{"compound": "amorphous InGaZnO4 (cooled at 3 K/ps)", "system": "O atom (bonded to 2 In and 1 Ga; 3.81 Å from the defect) at an O vacancy holding two H (charge 0; as two H on metals; the missing O was bonded to 2 In, 1 Ga and 1 Zn; nearest metals Ga at 1.7 Å, Zn at 2.0 Å, In at 2.2 Å, In at 2.6 Å and Zn at 3.3 Å)", "method": "LAK on r2SCAN geometries", "remark": "such values missed their lab check; a learned potential made the glass", "C_Q(¹⁷O) [MHz]": 5.45}